DFT results

Si on Pd's site in amorphous Pd80Si20, mean over sites / PBEsol on r²SCAN geometries (remark: the same calculation in r2SCAN missed its lab check; a learned potential made the glass; some hops differ from the host atom's; only 2 sites gave a value; sites were chosen for an easy hop of the host's atom) / ΔQ relative to Pd self-diffusion (ΔE_m − E_b, vacancy mechanism, E_b > 0 for attraction): -0.38 eV